DFT results

[PBEsol] monoclinic Zn3MgSi4N8 [C2] (remark: doubtful: it relaxed to a cell whose proportions differ from the given one's by over 8%): electron effective mass m* = 0.38 m0
[HLE16] SrGe2IBr5 [Cm] (remark: doubtful): electron effective mass m* = 0.88 m0
[PBEsol] BiSnO2Br [Fmm2]: electron effective mass m* = 0.27 m0
[PBEsol] monoclinic Y2Sr2O5 [C2/m] (remark: doubtful): electron effective mass m* = 0.42 m0
[optPBE-vdW] monoclinic InSc2Cu3O6 [C2/m]: electron effective mass m* = 0.74 m0
[HISS] In3Ga2AsSb4 [Cm]: electron effective mass m* = 0.03 m0
[r2SCAN+D3(BJ)-ATM] rhombohedral sodium zirconium chloride [R-3], 2D form, 1-layer-thick film (remark: doubtful): electron effective mass m* = 2.67 m0
[rev-vdW-DF2] triclinic Ge2SbAsF10 [P1]: electron effective mass m* = 1.13 m0
[HSE12s+SOC] rhombohedral HfSeH2 [R-3m]: electron effective mass m* = 0.46 m0
[LDA] Sr4SnPbS6 [C2] (remark: doubtful): electron effective mass m* = 0.45 m0
[HISS] monoclinic Bi2ScSbTe6 [Pm] (remark: doubtful): electron effective mass m* = 0.29 m0
[HSE06] rhombohedral Ga2CaP2O7 [R32]: electron effective mass m* = 1.01 m0
[PBEsol] monoclinic Ni3MgCaO8 [Cm] (remark: doubtful): electron effective mass m* = 2.00 m0
[PBEsol] monoclinic Bi4SnS7 [Cm]: electron effective mass m* = 0.24 m0
[rev-vdW-DF2] hexagonal CdPbSe2 [P63mc]: electron effective mass m* = 0.27 m0
[HSE06] monoclinic Mg2Ge3O8 [C2/m]: electron effective mass m* = 0.34 m0
[r2SCAN] orthorhombic Ga3In2P4As [Imm2]: electron effective mass m* = 0.10 m0
[PBEsol] monoclinic AgCu3Sb4S8 [Pm]: electron effective mass m* = 0.61 m0
[BEEF-vdW] monoclinic Al6GaInSb8 [Cm]: electron effective mass m* = 0.05 m0
[HISS+SOC] orthorhombic Ga4In8Sb9P3 [Fmm2]: electron effective mass m* = 0.04 m0
[rMS-RPBEl] orthorhombic CdInTlGeSe4 [I222]: electron effective mass m* = 0.42 m0
[r2SCAN+D3(BJ)] monoclinic AlGaSe3 [C2/m], 2D form, 1-layer-thick film (remark: doubtful): electron effective mass m* = 0.67 m0
[PBEsol] orthorhombic Cu2MgSiTe2S2 [Pmn21]: electron effective mass m* = 0.20 m0
[r2SCAN] monoclinic SnLa2SrO6 [P21/c]: electron effective mass m* = 0.52 m0